Simulation summary

We ran r2SCAN with independent particles and G0W0's gap, where absorption reaches 1 per μm on InTiO3 (space group P-31m) (remark: by direct transitions alone, 0.79 eV above the indirect gap) and found that its photon energy at α = 1 × 10⁴ cm⁻¹ is 4.50 eV.
We ran a learned potential, at 300 K with vibrations, on a structure that the potential relaxed and DFT didn't on Y4Ge3 (space group I-43d, cubic) and found that its finite-temperature volume V at 300 K (MLIP, vibrations included) is 24.52 Å³ per atom.